First-principles data

Q: What does DFT (PBEsol) give for ZrTiHf₂O₈ (Immm)?
A: The G_Hill is 101.7 GPa, the E_Hill is 264.7 GPa, the Poisson's ratio (Voigt–Reuss–Hill average) is 0.301, the longitudinal sound velocity vl (polycrystalline) is 7.026 km/s and the transverse acoustic velocity vT in polycrystalline form is 3.749 km/s.